DFT results

Calculations on an α-cristobalite SiO2(101) slab with 0.6 HF nm⁻² adsorbed on its F-covered face (initially 4.9 F nm⁻²) (1.63 nm² cell) with HSE06//r²SCAN+rVV10 (remark: a rebuilt layer, which a real surface needn't reach) yield a valence-band maximum (VBM) of the upper half-slab on the absolute vacuum scale of -9.98 eV and a lowest unoccupied state in the upper half of the slab, referenced to the vacuum level of -1.84 eV.
Calculations on Si3N4(10-10) (β phase, clean starting surface, 6.0 replacements nm⁻², each 2 N by 3 O) (1.32 nm² cell) with r²SCAN+rVV10 (remark: the slab may be too thin) yield a valence-band maximum (VBM) of the upper half-slab on the absolute vacuum scale of -6.85 eV and a lowest unoccupied state in the upper half of the slab, referenced to the vacuum level of -1.69 eV.
With HSE06//r²SCAN+rVV10, we obtain for AlN(0001), with NH2 on three in four of the top Al atoms and NH3 on the rest, after replacing 6.0 NH2 per nm² by F (1.00 nm² cell) (remark: the polar slab has an unscreened field) a valence-band maximum (VBM) of the upper half-slab on the absolute vacuum scale of -6.42 eV.
With HSE06//r²SCAN+rVV10, we obtain for a rearranged form of amorphous Al2O3 with F (1.11 nm² cell) (remark: one patch of a glass that a learned potential made) a valence-band maximum (VBM) of the upper half-slab on the absolute vacuum scale of -9.70 eV and a lowest unoccupied state in the upper half of the slab, referenced to the vacuum level of -3.15 eV.